We ran r²SCAN on a two-dimensional crystal of GaGe2SbS5 and found that its orientationally averaged effective hole mass (harmonic average) is 0.576 m0.

When ScInSi2O7 (C2) (at 6 GPa) is calculated with optB88-vdW, the orientationally averaged effective hole mass (harmonic average) is 2.181 m0.

When Ca4KAsO3 (P-6m2) (-1% biaxial strain in the (10-10) plane) is calculated with GGA-PBEsol, the orientationally averaged effective hole mass (harmonic average) is 2.074 m0.

When LuCsC2O6 (C2/c) (+1% uniaxial strain along [100]) is calculated with GGA-PBEsol (remark: doubtful), the orientationally averaged effective hole mass (harmonic average) is 2.607 m0.

We ran GGA-PBEsol on Ga2SiO5 (Pnma) and found that its orientationally averaged effective hole mass (harmonic average) is 3.073 m0.

We ran WC on Cu4In3AlO8 (P2/m) (at 6 GPa) (remark: doubtful) and found that its orientationally averaged effective hole mass (harmonic average) is 1.367 m0.

When SnSiO4 (P-6m2) (on the lattice of GeSiO4) is calculated with r²SCAN (remark: doubtful), the orientationally averaged effective hole mass (harmonic average) is 6.735 m0.

We ran r²SCAN on CdZnSb2O7 (Imma) and found that its orientationally averaged effective hole mass (harmonic average) is 3.035 m0.

When AlGa5N6 (Cm) (+3% biaxial strain in the (100) plane) is calculated with PBEsol+D3(BJ), the orientationally averaged effective hole mass (harmonic average) is 0.406 m0.

We ran GGA-PBE on YScAl2O6 (P-3m1) and found that its orientationally averaged effective hole mass (harmonic average) is 1.201 m0.

We ran r²SCAN on Ga4Al2P5As (Pmm2) (-1% uniaxial strain along [010]) and found that its orientationally averaged effective hole mass (harmonic average) is 0.259 m0.

When a two-dimensional crystal of ordered In0.5Ga0.5Se (-0.75% biaxial strain in its plane) is calculated with GGA-PBEsol, the orientationally averaged effective hole mass (harmonic average) is 3.853 m0.

When GaInY2O6 (P-6m2) (+1% biaxial strain in the (0001) plane) is calculated with GGA-PBEsol, the orientationally averaged effective hole mass (harmonic average) is 1.103 m0, the strain energy per atom is 1.634 meV atom⁻¹ and the mean in-plane normal stress in the tension-positive convention is 2.099 GPa.

We ran GGA-PBE on AlScYN3 (Cm) and found that its orientationally averaged effective hole mass (harmonic average) is 0.415 m0.

When Be4Zn4S7Se (P3m1) is calculated with GGA-PBE, the orientationally averaged effective hole mass (harmonic average) is 0.432 m0.

We ran GFN1-xTB (tight binding) on titania-B (+1.5% biaxial strain in the (001) plane) (remark: doubtful) and found that its orientationally averaged effective hole mass (harmonic average) is 3.705 m0. Experimentally, unstrained TiO2 (anatase, I41/amd) has a hole mass of 0.8 m_e.